| Formula | Case | Theory | Distance from Cl to B (the 3 nearest B) [Å] | Stretching force constant between Cl and B (the 3 nearest B) [eV/Å²] | Distance from Cl to B (the 4th nearest B) [Å] | Stretching force constant between Cl and B (the 4th nearest B) [eV/Å²] |
|---|---|---|---|---|---|---|
| zinc-blende boron nitride | point defect Cl_N, q = +1, 1 unpaired spin | DFT-HSE06 | 1.82 | 8.1 | 2.10 | 4.2 |